HgZnS$_{2}$ (Cm), neutral missing sulfur atom (v$_\text{S}$) (next to 3 Hg and 1 Zn), biaxial ε$_{∥}$ = +0.5%, (10$\bar{1}$0) plane in the ordered lattice's basis, cell size 32 atoms
functional: DFT (PBEsol)
calculated largest gap near E$_{F}$: 1.419 eV
calculated energy gap between occupied and unoccupied states: 1.419 eV

GeSi$_{3}$ (P$\bar{4}$m2)
functional: DFT (PBE)
calculated largest gap near E$_{F}$: 0.353 eV
calculated energy gap between occupied and unoccupied states: 0.353 eV